amorphous Al₂O₃ with 7.2 OH/nm², reaction MoOF4 → MoOF3* + F* at a full inhibitor layer of acetic acid (bound by AcOH + OH* → C2H3O2* + H2O; 5.4 per nm²), less one molecule per cell,, surface cell area 1.11 nm²
functional: r2SCAN+rVV10
remark: one patch of a glass that a learned potential made; the reference layer relaxed to a lower form; the slab has a lower form
reacting Mo-O distance at the transition state: 1.96 angstrom
reacting F-Al distance at the transition state: 1.88 angstrom
reacting Mo-F distance at the transition state: 3.22 angstrom
reacting O-Al distance at the transition state: 1.88 angstrom

wurtzite-structure Al₀.₇₅Sc₀.₂₅N containing 8.33 at.% zinc and 8.33 at.% hafnium relative to total cations, fully relaxed Al₂₈Sc₁₂Hf₄Zn₄N₄₈ supercell, one special quasi-random structure
functional: DFT-HSE06
remark: the same calculation in r2SCAN+rVV10 missed its lab check
k_t²: 21.3 %

bare monoclinic ZrO2(-111), reaction Zr* + 2 AlCl3(g) → [2 Al in Zr's place, with 2 Cl adsorbed]* + ZrCl4(g) at a top Zr atom (originally bonded to 6 O), 1.33 nm² cell
functional: rev-vdW-DF2//r2SCAN+rVV10
remark: not checked against measurements
ΔE_conv: -2.92 eV

non-crystalline In-Ga oxide of metal composition In:Ga = 2:1, In atom (bonded to 6 O; 3.88 Å from the defect) at an O vacancy holding one H (charge +1; as H on metal; the missing O was bonded to 2 In and 1 Ga; nearest metals In at 2.0 Å, In at 2.1 Å, Ga at 2.8 Å, In at 3.1 Å and Ga at 3.2 Å)
functional: HSE06 on r2SCAN geometries
remark: such values missed their lab check, which had only other elements; a learned potential made the glass; includes a lasting rearrangement of the glass
C_Q(¹¹⁵In): -390 MHz